Computed values

lead selenide (Pm-3m, cubic) by rev-vdW-DF2 → crystal density 8.964 g/cm³, mean nearest-neighbour (NN) spacing 3.253 angstrom, lattice constant a 3.756 angstrom, minimum pair distance r_min around Pb sites 3.253 angstrom [observed: PbSe (clausthalite, cubic, Fm-3m): density = 8.1 g/cm³ (single crystal)]
CdHgSSe (P3m1, trigonal), (0001) plane strained biaxially by -1% by Stillinger-Weber (force field) → lowest optical phonon frequency at Γ (imaginary shown as negative) 64.90 1/cm